Simulation summary

Formula, Space group, Case, Functional, Remark, Result
tetragonal Sc-Ni-Al compound Sc2NiAl, P4/mmm, "(110) surface plane, 6.8 Å film", DFT-LDA, -, work function 4.01 eV
tetragonal indium gallium phosphide In3GaP4, I-42m, "(100) surface plane, 5.8 Å film", DFT (PBEsol), -, ionization potential 5.21 eV
monoclinic aluminum indium gallium selenide Al4InGaSe6, Cm, -, HSE06+D3, -, energy of mixing from In5GaSe6 and Al5GaSe6 in the Cm structure -2.509 meV/atom
rhombohedral manganese iron tantalum oxide Mn2FeTaO6, R3, "neutral vacant Mn site (VMn) (site 2 of 2), 40-atom cell", r2SCAN meta-GGA, -, mean outward shift of the defect site's first shell of neighbours 0.153 Å; largest shift of a host atom 0.259 Å
cubic Y-Rh-Zn compound YRhZn4, F-43m, "La at the Y position (LaY), 1 in 4", r2SCAN meta-GGA, -, calculated widest gap near the Fermi level 0.274 eV; calculated gap between filled and empty levels 0.274 eV
orthorhombic Ag2CdSiS2Se2, Fmm2, "(110) surface plane, 11.3 Å film", HSE06 hybrid DFT, -, calculated band gap 1.81 eV
YAgCu, I4mm, "(110) surface, 5.0 Å film", HSE06 hybrid DFT, -, density of states within about 0.2 eV of the Fermi level 0.583 states/eV per atom
Y2Cu3GaGe4, P-4m2, "neutral Y-on-Ge antisite (site 2 of 3), 30-atom cell", HSE06 hybrid DFT, -, density of states within about 0.4 eV of the Fermi level 0.279 states/eV per atom
V2Co2Zn, P4/mbm, "(101) surface, 9.9 Å film", HSE06 hybrid DFT, -, density of states within about 0.2 eV of the Fermi level 0.459 states/eV per atom
orthorhombic Zr-Ti-Zn compound Zr4TiZn, Cmmm, -, HISS, -, density of states within about 0.2 eV of the Fermi level 0.788 states/eV per atom
triclinic sodium cobalt oxide Na4CoO4, P-1, "N at the O position (NO) (site 4 of 4), 1 in 16", DFT (PBEsol), not the ground state; doubtful: two programs disagree under PBEsol, calculated widest gap near the Fermi level 0.229 eV
CsCl-type ruthenium monosilicide, -, "Ti at the Si position (TiSi), 1 in 16", r2SCAN meta-GGA, -, density of states within about 0.4 eV of the Fermi level 0.149 states/eV per atom
trigonal calcium magnesium oxide Ca2MgO3, P-3m1, "As at the O position (AsO) (next to 3 Ca and 3 Mg), 1 in 12", TASK, -, calculated widest gap near the Fermi level 3.042 eV; calculated gap between filled and empty levels 0.434 eV
Y8ZnTe4Se3, R-3m, "neutral Te interstitial, 32-atom cell", TM, -, density of states within about 0.4 eV of the Fermi level 0.477 states/eV per atom
trigonal InSbSe3, P3m1, "isolated sheet, 3 layers", r2SCAN+D3(BJ), doubtful, electron affinity 4.32 eV
KTaO3, C2/c, "neutral Ta vacancy (6-fold site), 40-atom cell", r2SCAN meta-GGA, -, mean outward shift of the defect site's first shell of neighbours 0.372 Å; largest shift of a host atom 0.783 Å